According to DFT-HSE06, Ca1 O2 Sr1 (R-3m) (-3% biaxial strain in the (11-20) plane) has a computed energy band gap of 4.81 eV.